Crystal  Space group  System  Functional  Remark  Electron affinity χ [eV]
SnPtS₂Se₂  Cm, #8  atomically thin sheet, 1 layer thick  LDA  doubtful  4.7
Li₂ZnSiS₄  I-4, #82  (100) face, film thickness 13.8 Å  HISS  -  3.0
InGa₂Al₃P₆ (indium gallium aluminum phosphide)  C2, #5  (100) face, film thickness 17.6 Å  MS-PBEl  -  4.2
ordered Mg₀.₅Zn₀.₅Se  Pmn2₁, #31  (100) face, film thickness 8.2 Å  LDA  -  4.0